DFT results

the reaction Al(iPr-amd)(CH3)2* → Al(iPr-amd)(CH3)* + CH3* on Co(0001), iPr-amd: N,N'-diisopropylacetamidinate by optB88-vdW//rev-vdW-DF2 (remark: this method puts whole depositions too far uphill) => reaction energy (each species adsorbed separately) -0.66 eV
reaction Ru(chd)(CO)3* + O* → Ru(chd)(CO)2* + CO2* on Ru(10-15), chd: 1,3-cyclohexadiene by RPBE//rev-vdW-DF2 (remark: this method puts whole depositions too far uphill) => reaction energy (each species adsorbed separately) 0.06 eV
bare MgO(100), etch step *MgCl + HCl(g) → *MgCl-Cl + H (on 1 O) (HCl splitting its H-Cl bond; once the site has reacted with 1 HCl), 1.41 nm² cell by r2SCAN+rVV10 (remark: not checked against measurements; other bonds change too) => reaction energy (from the separated reactants to the product) -0.99 eV
clean GaN(10-10), etch step *GaBr + HBr(g) → *GaBr-Br + H (on 1 N), where Br is shared with Ga (HBr splitting its H-Br bond; once the site has reacted with 1 HBr), cell area 0.99 nm² by rev-vdW-DF2//r2SCAN+rVV10 (remark: not checked against measurements; other bonds change too; the product isn't quite the equation's) => reaction energy (from the separated reactants to the product) -2.56 eV
bond scission in Mo(NH2)(HI)I2* to give Mo(NH2)I2* and HI* on a β-Mo2N(001) slab terminated by Mo and N atoms by r2SCAN+rVV10//rev-vdW-DF2 (remark: this method puts whole depositions too far uphill; close to its periodic image, so may depend on the cell's size; the program warned about an electronic state) => reaction energy (each species adsorbed separately) -0.31 eV
reaction H2* → 2 H* on Si-terminated IrSi(011) (axes b < a < c) precovered with 15.3 Si per nm², supercell area of 1.57 nm² by RPBE//rev-vdW-DF2 (remark: not checked against measurements; a stray imaginary mode, so a lower structure may lie near; the surface itself rearranges; the layer is metastable) => reaction energy (each species adsorbed separately) -1.40 eV
elementary step CF3C(O)CHC(CF)O* → CF2C(O)CHC(CF)O* + F* on the Al/Cu-terminated θ-CuAl2(101) surface by r2SCAN+rVV10//rev-vdW-DF2 (remark: not checked against measurements) => reaction energy (each species adsorbed separately) -0.86 eV
Nb2O5 (amorphous), reaction Nb-O + H2 → Nb-H + H-O of one molecule with one Nb-O bond, for one representative 1.89 Å Nb–O bond, attacked Nb coordinated by 7 O, leaving O by 2 Nb, Nb–O–Nb angle 139° by r2SCAN on r2SCAN+rVV10 geometries (remark: the same calculation in r2SCAN+rVV10 missed its lab check on reaction energies; a learned potential made the glass; other bonds change too; the search is unsure in glasses with a metal; reducing the cations instead may be far more favourable; the attacked bond doesn't fully break) => reaction energy (from the free gas and the empty glass, negative if favourable) 1.34 eV